First-principles data

PBEsol run on Pt4S3Se3Te2 in Pm, +1.6% uniaxial strain along [010], other dimensions held finished: mean distance to the nearest neighbour = 2.471 Å, shortest distance from Pt to its first shell of neighbours = 2.387 Å, longest distance from Pt to its first shell of neighbours = 2.675 Å